Simulation summary

| Compound | System | Method | Remark | Segregation energy from a substitutional site in bulk NiSi2 (negative if bound) [eV] |
|---|---|---|---|---|
| Ti occupying a Si site at the coincidence-site-lattice Σ5 (310)[001] symmetric tilt boundary in fluorite NiSi2 | solute at the most compressed Si site of the GB, 1 atom per 0.92 nm² | r²SCAN | not checked against measurements | 0.29 |